Simulation summary

We ran ωB97X-D3(BJ) on gaseous [(GaI3)2]⁻ (doublet, rearranged, anion of: gallium triiodide dimer) and found that its net charge on each Ga atom from Hirshfeld population analysis is 0.12 e, its net charge on each I atom from Hirshfeld population analysis is -0.21 e, its Hirshfeld spin population per Ga atom is 0.24 and its Hirshfeld spin population per I atom is 0.09.